Calculated properties

Crystal; Symmetry; Theory; Result
triclinic Ag5CuV2O8 (21-4) surface; P1, triclinic; r2SCAN meta-GGA; surface energy 0.50 J/m2
tetragonal MgHf4O9; I-4, tetragonal; r2SCAN meta-GGA; formation enthalpy -3.67 eV/atom
orthorhombic Zr3Pt2CuIn2Sb; Amm2, orthorhombic; HSE06 hybrid DFT; calculated band gap 0.00 eV
monoclinic ordered TiGe0.125Si0.875; Pm, monoclinic; r2SCAN meta-GGA; average energy of a set of vacancies 2.08 eV